| crystal | space group | theory | remark | enthalpy of formation [eV per atom] |
|---|---|---|---|---|
| monoclinic Lu3H3I2ClBr3 | Cm | PET-OMat-S+D3(BJ) (machine-learned potential) | - | -1.68 |
| tetragonal TaPdRhAl | I4/mmm | hybrid DFT (HSE06) | - | -0.87 |
| W2GeSi3 | Amm2 | hybrid DFT (HSE06) | doubtful: it includes the strain energy of another functional's geometry | -0.24 |
| trigonal VTi2S3Se3 | P3m1 | optB88-vdW | doubtful: it includes the strain energy of another functional's geometry | -1.20 |
| monoclinic PbSn2ZnSeS3 | Cm | DFT (PBEsol) | - | -0.52 |
| PtPd3 | Cmmm | PET-MAD-S 1.6 (machine-learned potential) | - | -0.05 |
| orthorhombic nickel digermanide | Pnnm | PET-OMat-S (machine-learned potential) | - | -0.13 |
| tetragonal Ti2AlAg | P4/mmm | MS2 | doubtful: it includes the strain energy of another functional's geometry | -0.19 |
| monoclinic Mg2ZrTiO6 | C2/m | hybrid DFT (HSE06) | - | -3.08 |
| Zn5S2Te3 | Imm2 | PBEsol+D3 | - | -0.43 |
| Cd4SeS2Te | Pm | DFT (PBEsol) | - | -0.54 |
| ZrPdGe2 | P4/nmm | DFT-LDA | - | -0.70 |
| monoclinic InGaS2 | P21/m | DFT (r2SCAN) | - | -0.63 |
| Zr6Ta3Ir2Rh | Cmmm | DFT (r2SCAN) | - | -0.42 |
| tetragonal BaCdGa3 | I-4m2 | DFT (PBEsol) | - | -0.43 |
| CuHg2TlTe4 | Cm | DFT-LDA | - | -0.08 |